DFT results

crystal; space group; system; theory; work function [eV]
LaRuSi2; #11; (010) surface, film thickness 4.1 Å; r2SCAN+SOC; 3.41
B4P2AsSb; #160; (11-20) surface, film thickness 5.1 Å; r2SCAN+D4; 5.46
CaMg3Zn; #11; (010) surface, film thickness 8.5 Å; r2SCAN+D3(BJ); 3.37
Pd6CuAl2; #69; (001) surface, film thickness 12.1 Å; HSE06; 4.68